## lanthanum copper oxysulfide (space group P4/nmm, tetragonal), temperature: 300
Boltzmann equation in PET-MAD, on a structure that the potential relaxed and DFT didn't results
MLIP-BTE fraction of phonon thermal conductivity arising from intermode tunneling at 300 K: 4.84 %
relative contribution of four-phonon processes to the scattering of heat-carrying modes at 300 K, from the Boltzmann transport equation with a machine-learned potential: 13.9 %
Λ at κ_cum/κ_L = 0.5 (MLP-based phonon BTE, 300 K): 6.2 nm
BTE-calculated a-axis lattice thermal conductivity κ_L at T = 300 K using a machine learning potential (MLP): 4.71 W/m·K
bb component of the lattice thermal conductivity tensor at 300 K (BTE with MLIP force constants): 4.71 W/m·K
lattice contribution to the c-axis thermal conductivity at 300 K from Boltzmann transport theory with a machine learning potential (MLP): 1.11 W/m·K

## aluminum fluoride (space group R-3c, rhombohedral), temperature: 300
Boltzmann equation in PET-MAD, on a structure that the potential relaxed and DFT didn't results
MLIP-BTE fraction of phonon thermal conductivity arising from intermode tunneling at 300 K: 2.92 %
relative contribution of four-phonon processes to the scattering of heat-carrying modes at 300 K, from the Boltzmann transport equation with a machine-learned potential: 7.4 %
Λ at κ_cum/κ_L = 0.5 (MLP-based phonon BTE, 300 K): 12.1 nm
BTE-calculated a-axis lattice thermal conductivity κ_L at T = 300 K using a machine learning potential (MLP): 17.20 W/m·K
bb component of the lattice thermal conductivity tensor at 300 K (BTE with MLIP force constants): 17.20 W/m·K
lattice contribution to the c-axis thermal conductivity at 300 K from Boltzmann transport theory with a machine learning potential (MLP): 24.36 W/m·K
observed: AlF3 (phase not stated): thermal conductivity = 0.31 W/(m K) (cross-plane, 0.194-0.544 um film on sapphire)

## magnesium oxide (space group Fm-3m, cubic), temperature: 300
Boltzmann equation in PET-MAD, on a structure that the potential relaxed and DFT didn't results
MLIP-BTE fraction of phonon thermal conductivity arising from intermode tunneling at 300 K: 0.46 %
relative contribution of four-phonon processes to the scattering of heat-carrying modes at 300 K, from the Boltzmann transport equation with a machine-learned potential: 10.2 %
Λ at κ_cum/κ_L = 0.5 (MLP-based phonon BTE, 300 K): 34.3 nm
BTE-calculated a-axis lattice thermal conductivity κ_L at T = 300 K using a machine learning potential (MLP): 53.96 W/m·K
bb component of the lattice thermal conductivity tensor at 300 K (BTE with MLIP force constants): 53.96 W/m·K
lattice contribution to the c-axis thermal conductivity at 300 K from Boltzmann transport theory with a machine learning potential (MLP): 53.96 W/m·K
observed: thermal conductivity = 38 W/(m K) (polycrystal, 311 K, spectroscopically pure), thermal conductivity = 40 W/(m K) (298 K)

## gallium oxide (space group C2/m, monoclinic), temperature: 300
Boltzmann equation in PET-MAD, on a structure that the potential relaxed and DFT didn't results
MLIP-BTE fraction of phonon thermal conductivity arising from intermode tunneling at 300 K: 1.86 %
relative contribution of four-phonon processes to the scattering of heat-carrying modes at 300 K, from the Boltzmann transport equation with a machine-learned potential: 5.0 %
Λ at κ_cum/κ_L = 0.5 (MLP-based phonon BTE, 300 K): 61.5 nm
BTE-calculated a-axis lattice thermal conductivity κ_L at T = 300 K using a machine learning potential (MLP): 12.38 W/m·K
bb component of the lattice thermal conductivity tensor at 300 K (BTE with MLIP force constants): 21.13 W/m·K
lattice contribution to the c-axis thermal conductivity at 300 K from Boltzmann transport theory with a machine learning potential (MLP): 16.51 W/m·K
observed: Ga2O3 (β, C2/m): thermal conductivity = 21 W/(m K)

## CuInSiTe4 (space group I-4, tetragonal), temperature: 300
Boltzmann equation in PET-MAD, on a structure that the potential relaxed and DFT didn't results
MLIP-BTE fraction of phonon thermal conductivity arising from intermode tunneling at 300 K: 0.94 %
relative contribution of four-phonon processes to the scattering of heat-carrying modes at 300 K, from the Boltzmann transport equation with a machine-learned potential: 11.0 %
Λ at κ_cum/κ_L = 0.5 (MLP-based phonon BTE, 300 K): 110.5 nm
BTE-calculated a-axis lattice thermal conductivity κ_L at T = 300 K using a machine learning potential (MLP): 4.02 W/m·K
bb component of the lattice thermal conductivity tensor at 300 K (BTE with MLIP force constants): 4.02 W/m·K
lattice contribution to the c-axis thermal conductivity at 300 K from Boltzmann transport theory with a machine learning potential (MLP): 6.04 W/m·K

## Ga2GeSe (space group I-42d), temperature: 300, grain: 20
Boltzmann equation in PET-MAD, on a structure that the potential relaxed and DFT didn't results
MLIP-BTE fraction of phonon thermal conductivity arising from intermode tunneling at 300 K: 1.92 %
relative contribution of four-phonon processes to the scattering of heat-carrying modes at 300 K, from the Boltzmann transport equation with a machine-learned potential: 11.6 %
Λ at κ_cum/κ_L = 0.5 (MLP-based phonon BTE, 300 K): 94.9 nm
BTE-calculated a-axis lattice thermal conductivity κ_L at T = 300 K using a machine learning potential (MLP): 8.88 W/m·K
bb component of the lattice thermal conductivity tensor at 300 K (BTE with MLIP force constants): 8.88 W/m·K
lattice contribution to the c-axis thermal conductivity at 300 K from Boltzmann transport theory with a machine learning potential (MLP): 8.91 W/m·K

## In7Te10 (space group R32, rhombohedral), temperature: 300
Boltzmann equation in PET-OMAD, on a structure that the potential relaxed and DFT didn't results
MLIP-BTE fraction of phonon thermal conductivity arising from intermode tunneling at 300 K: 20.45 %
relative contribution of four-phonon processes to the scattering of heat-carrying modes at 300 K, from the Boltzmann transport equation with a machine-learned potential: 15.5 %
Λ at κ_cum/κ_L = 0.5 (MLP-based phonon BTE, 300 K): 33.2 nm
BTE-calculated a-axis lattice thermal conductivity κ_L at T = 300 K using a machine learning potential (MLP): 0.34 W/m·K
bb component of the lattice thermal conductivity tensor at 300 K (BTE with MLIP force constants): 0.34 W/m·K
lattice contribution to the c-axis thermal conductivity at 300 K from Boltzmann transport theory with a machine learning potential (MLP): 0.56 W/m·K

## Ge2SiSb3 (space group C2/m, monoclinic), temperature: 300
Boltzmann equation in PET-MAD, on a structure that the potential relaxed and DFT didn't results
MLIP-BTE fraction of phonon thermal conductivity arising from intermode tunneling at 300 K: 0.00 %
relative contribution of four-phonon processes to the scattering of heat-carrying modes at 300 K, from the Boltzmann transport equation with a machine-learned potential: 8.0 %
Λ at κ_cum/κ_L = 0.5 (MLP-based phonon BTE, 300 K): 115.3 nm
BTE-calculated a-axis lattice thermal conductivity κ_L at T = 300 K using a machine learning potential (MLP): 2.67 W/m·K
bb component of the lattice thermal conductivity tensor at 300 K (BTE with MLIP force constants): 21.59 W/m·K
lattice contribution to the c-axis thermal conductivity at 300 K from Boltzmann transport theory with a machine learning potential (MLP): 4.36 W/m·K

## LiBaF3 (space group Pm-3m), temperature: 300
Boltzmann equation in PET-MAD, on a structure that the potential relaxed and DFT didn't results
MLIP-BTE fraction of phonon thermal conductivity arising from intermode tunneling at 300 K: 8.00 %
relative contribution of four-phonon processes to the scattering of heat-carrying modes at 300 K, from the Boltzmann transport equation with a machine-learned potential: 11.0 %
Λ at κ_cum/κ_L = 0.5 (MLP-based phonon BTE, 300 K): 7.3 nm
BTE-calculated a-axis lattice thermal conductivity κ_L at T = 300 K using a machine learning potential (MLP): 3.74 W/m·K
bb component of the lattice thermal conductivity tensor at 300 K (BTE with MLIP force constants): 3.74 W/m·K
lattice contribution to the c-axis thermal conductivity at 300 K from Boltzmann transport theory with a machine learning potential (MLP): 3.74 W/m·K

## aluminum phosphide (space group F-43m, cubic), temperature: 300
Boltzmann equation in PET-MAD, on a structure that the potential relaxed and DFT didn't results
MLIP-BTE fraction of phonon thermal conductivity arising from intermode tunneling at 300 K: 0.58 %
relative contribution of four-phonon processes to the scattering of heat-carrying modes at 300 K, from the Boltzmann transport equation with a machine-learned potential: 10.3 %
Λ at κ_cum/κ_L = 0.5 (MLP-based phonon BTE, 300 K): 184.9 nm
BTE-calculated a-axis lattice thermal conductivity κ_L at T = 300 K using a machine learning potential (MLP): 111.84 W/m·K
bb component of the lattice thermal conductivity tensor at 300 K (BTE with MLIP force constants): 111.84 W/m·K
lattice contribution to the c-axis thermal conductivity at 300 K from Boltzmann transport theory with a machine learning potential (MLP): 111.84 W/m·K
observed: thermal conductivity = 0.9 W/(cm K), or 90 W/(m K) (zincblende)

## ordered Mg0.5Hg0.5S (space group P-4m2, tetragonal), temperature: 300
Boltzmann equation in PET-MAD, on a structure that the potential relaxed and DFT didn't results
MLIP-BTE fraction of phonon thermal conductivity arising from intermode tunneling at 300 K: 4.00 %
relative contribution of four-phonon processes to the scattering of heat-carrying modes at 300 K, from the Boltzmann transport equation with a machine-learned potential: 29.0 %
Λ at κ_cum/κ_L = 0.5 (MLP-based phonon BTE, 300 K): 9.6 nm
BTE-calculated a-axis lattice thermal conductivity κ_L at T = 300 K using a machine learning potential (MLP): 3.09 W/m·K
bb component of the lattice thermal conductivity tensor at 300 K (BTE with MLIP force constants): 3.09 W/m·K
lattice contribution to the c-axis thermal conductivity at 300 K from Boltzmann transport theory with a machine learning potential (MLP): 1.41 W/m·K

## Mn3Fe4P6O24 (space group P-1, triclinic), temperature: 300
Boltzmann equation in PET-OMat, on a structure that the potential relaxed and DFT didn't results
MLIP-BTE fraction of phonon thermal conductivity arising from intermode tunneling at 300 K: 23.26 %
relative contribution of four-phonon processes to the scattering of heat-carrying modes at 300 K, from the Boltzmann transport equation with a machine-learned potential: 8.7 %
Λ at κ_cum/κ_L = 0.5 (MLP-based phonon BTE, 300 K): 12.6 nm
BTE-calculated a-axis lattice thermal conductivity κ_L at T = 300 K using a machine learning potential (MLP): 2.32 W/m·K
bb component of the lattice thermal conductivity tensor at 300 K (BTE with MLIP force constants): 2.02 W/m·K
lattice contribution to the c-axis thermal conductivity at 300 K from Boltzmann transport theory with a machine learning potential (MLP): 2.10 W/m·K